Computed values

compound & space group & theory & remark & top zone-centre optical mode [cm⁻¹] \\
\hline
Sb$_{2}$TeS$_{2}$ & R$\bar{3}$m, #166 & r2SCAN+rVV10 & has imaginary modes; without LO-TO splitting & 261 \\